crystal; space group; case; theory; remark; quadrupole coupling constant CQ(²⁷Al) [MHz]; Voronoi atomic spin population ρ [electrons]
wurtzite AlN; P63mc; Ir on Al's site, charge -2, spin 1, about C3v symmetry, nucleus: Al with 4 N at 1.84 to 1.92 Å, 2.76 Å from the atom with the most spin, mean of 3 alike; PBEsol on HSE06 geometries; -; -4.47; 0.020
theta-Al2O3; -; Mg–Si complex (Mg_Al–Si_Al), charge -1, spin 1/2, on the Al site with 4 O at a mean 1.77 Å and the Al site with 6 O at a mean 1.93 Å, about C1 symmetry, nucleus: Al with 4 O at 1.77 to 1.82 Å, 2.56 Å from the atom with the most spin; r2SCAN on HSE06 geometries; this charge is never the stable one; 5.21; 0.157